Simulation summary

Formula & Space group & System & Theory & Result \\
\hline
Ti3Ru4Ge & Pmmm & neutral Ru vacancy, site 1h at 0.5 0.5 0.5, Ru-rich & DFT (r2SCAN) & defect formation enthalpy ΔH$_f$ 2.05 eV \\
CaCu2Al5 & Immm & (100) surface, ending in CaCu2Al5 over CaCu2Al5 & DFT (r2SCAN) & E$_{surf}$ 1.26 J/m² \\